{"compound": "CaZnCl4", "system": "2D sheet", "method": "r2SCAN+D3(BJ)", "E_vac − E_CBM [eV]": 3.43}
{"compound": "LiPd2CrO4", "space_group": "Pmmn, #59", "method": "PBE+U", "max. atomic spin moment ms [μ_B]": 3.040}
{"compound": "Y2Sc2InN5", "space_group": "I4/mmm, #139", "system": "+1% (001) biaxial strain", "method": "DFT (PBE)", "volume per atom [Å³/atom]": 13.4}
{"compound": "gallium monoarsenide", "space_group": "P63mc, #186", "system": "same cell size and shape as InAs", "method": "DFT (PBEsol)", "compression modulus [GPa]": 23, "observed": "unstrained GaAs (zincblende, F-43m): bulk modulus = 74.8 GPa"}
{"compound": "Pb2NiSe2Te", "space_group": "P3m1, #156", "method": "DFT (r2SCAN)", "density of electronic states g(E) within roughly 0.2 eV on either side of the Fermi level [states/eV per atom]": 0.509}
{"compound": "TiVO4", "space_group": "I-4m2, #119", "system": "-2% (110) biaxial strain", "method": "DFT (PBE)", "volume per atom [Å³/atom]": 11.1}
{"compound": "TiCu", "space_group": "P-6m2", "system": "-1.6% biaxial strain in the (0001) plane", "method": "MACE-MPA-0 (machine-learned potential)", "min. optical phonon freq. at Γ (imag. as negative) [cm-1]": 112.7}
{"compound": "In3BN4", "space_group": "Cm, #8", "method": "GFN1-xTB (tight binding)", "min. optical phonon freq. at Γ (imag. as negative) [cm-1]": -476.5}
{"compound": "alpha-cobalt metal", "space_group": "P63/mmc, #194", "system": "+1.6% (0001) biaxial strain", "method": "MEAM (force field)", "strain-induced change in total energy [meV atom⁻¹]": 6.262, "mean biaxial stress (tension positive) [GPa]": 5.482}
{"compound": "ordered TiW0.5Mo0.5S4", "space_group": "P3m1, #156", "method": "PBE+D3(BJ)", "heat of formation [eV atom⁻¹]": -1.12}
{"compound": "In3ScO6", "space_group": "R32", "method": "DFT (PBE)", "remark": "doubtful: it includes the strain energy of another functional's geometry", "heat of formation [eV atom⁻¹]": -2.01}
{"compound": "Al7As4Sb3", "space_group": "R3m, #160", "system": "-0.5% (0001) biaxial strain", "method": "PET-OMAD-S (machine-learned potential)", "volume per atom [Å³/atom]": 25.3}
{"compound": "RbNbO3", "space_group": "Pm-3m", "system": "on the lattice of KNbO3", "method": "DFT (PBEsol)", "compression modulus [GPa]": 215}
{"compound": "Ta2VN3", "space_group": "P-6, #174", "method": "SCAN", "remark": "doubtful", "density of electronic states g(E) within roughly 0.2 eV on either side of the Fermi level [states/eV per atom]": 0.159}
{"compound": "B2 YZn", "space_group": "Pm-3m", "method": "DFT (PBEsol)", "remark": "without LO-TO splitting", "highest phonon wavenumber at q = 0 (without LO–TO splitting) [cm-1]": 145}
{"compound": "BiInSb2Te6", "space_group": "Cm, #8", "system": "+1% [010] uniaxial strain", "method": "PBE+D3(BJ)", "distance from antimony to the furthest atom in its first coordination sphere [Å]": 3.234, "mean transverse normal strain [%]": -0.355}
{"compound": "ordered Sn0.3Ge0.3Si0.4", "space_group": "Imm2, #44", "method": "DFT (LDA)", "heat of formation [eV atom⁻¹]": 0.10}
{"compound": "In2Al3NP4", "space_group": "R3m, #160", "method": "DFT (PBEsol)", "volume per atom [Å³/atom]": 20.2}
{"compound": "Mo3NbS5Se3", "space_group": "P3m1, #156", "method": "r2SCAN+D3(BJ)", "heat of formation [eV atom⁻¹]": -0.97}
{"compound": "2H-silver gallate", "system": "-1.2% (0001) biaxial strain", "method": "DFT (PBE)", "remark": "doubtful", "hole effective mass mh* harmonically averaged over directions [m_0]": 1.357}
{"compound": "Hf3TaSe7Te", "space_group": "P3m1, #156", "method": "rVV10", "heat of formation [eV atom⁻¹]": -1.04}
{"compound": "Cs2SnAs2", "space_group": "Ibam, #72", "method": "DFT (r2SCAN)", "electron effective mass [m_0]": 0.22}
{"compound": "ordered Mg0.25Cd0.75O", "space_group": "P3m1, #156", "system": "+1% [0001] uniaxial strain", "method": "PET-OMAD-S (machine-learned potential)", "volume per atom [Å³/atom]": 15.2}
{"compound": "HfTi2VSe8", "space_group": "P2, #3", "method": "AM05", "remark": "doubtful: it includes the strain energy of another functional's geometry", "heat of formation [eV atom⁻¹]": -0.81}